Task: estimate the HSE06 on r2SCAN geometries result for an O atom (bonded to 2 In and 2 Ga at 1.87 to 2.33 Å) in amorphous InGaO_x (In/Ga = 1/2) (undefected host, quenched structure no. 4) (remark: such values missed their lab check; a learned potential made the glass).
Answer: quadrupole coupling C_Q of ¹⁷O -1.81 MHz

Task: estimate the LAK ΔSCF on r2SCAN geometries result for a Ga atom (neighbours O at 1.80, 1.88 and 1.92 Å; H at 1.63 Å; nearest metal In at 2.97 Å; 1.63 Å from the defect) at interstitial H (charge -1; as H on metal; nearest metals Ga at 1.6 Å, In at 2.0 Å, Zn at 3.0 Å, Ga at 3.1 Å and In at 3.5 Å) in amorphous mixed oxide of indium, gallium and zinc in the atomic proportions 2:3:1 (remark: not checked against measurements; a learned potential made the glass; usually not the lowest form at this charge; includes a lasting rearrangement of the glass; without the cell's charged background, about 0.2 eV higher per unit of positive charge).
Answer: core-level Ga 2p binding-energy shift (relative to its element's mean in the defect-free film) -0.48 eV